Within r²SCAN, Ne at an interstitial site in RhTa₅ in #12 is found to have a binding energy of one added Ne atom of -7.48 eV, a volume that one added Ne atom takes up of 17.0 Å³ and a change of the cell's net moment with one Ne atom added of 0.00 μB.

Ne at an interstitial site in GdBaO₂ in #166 was studied in r²SCAN, where its binding energy of one added Ne atom equals -2.69 eV, its volume that one added Ne atom takes up equals 14.4 Å³ and its change of the cell's net moment with one Ne atom added equals 0.00 μB.

Within r²SCAN, Ne at an interstitial site in Zr₁₅N₁₆ in #2 is found to have a binding energy of one added Ne atom of -1.59 eV, a volume that one added Ne atom takes up of 4.4 Å³ and a change of the cell's net moment with one Ne atom added of 0.00 μB.

Within r²SCAN, Ne at an interstitial site in In₂Ti₂N in #166 is found to have a binding energy of one added Ne atom of -3.76 eV, a volume that one added Ne atom takes up of 16.1 Å³ and a change of the cell's net moment with one Ne atom added of 0.00 μB.

Within r²SCAN, interstitial Ne in Ni7PtSi8 in P-1 (remark: with the framework broken) is found to have a binding energy of one added Ne atom of -5.43 eV.

Within r2SCAN+rVV10, Ne at an interstitial site in Y₃As₂Te in #164 is found to have a binding energy of one added Ne atom of -2.61 eV, a volume that one added Ne atom takes up of 15.6 Å³ and a change of the cell's net moment with one Ne atom added of 0.00 μB.

Ne at an interstitial site in Ti₄Ge₃Si in #11 was studied in r²SCAN, where its binding energy of one added Ne atom equals -5.68 eV, its volume that one added Ne atom takes up equals 16.4 Å³ and its change of the cell's net moment with one Ne atom added equals 0.00 μB.

Within r²SCAN, Ne at an interstitial site in Zn₃HgO₄ in #31 is found to have a binding energy of one added Ne atom of -1.97 eV, a volume that one added Ne atom takes up of 7.2 Å³ and a change of the cell's net moment with one Ne atom added of 0.00 μB.

Ne at an interstitial site in Pt₃Co₁₃ in #187 was studied in r²SCAN, where its binding energy of one added Ne atom equals -6.12 eV, its volume that one added Ne atom takes up equals 19.3 Å³ and its change of the cell's net moment with one Ne atom added equals 0.45 μB.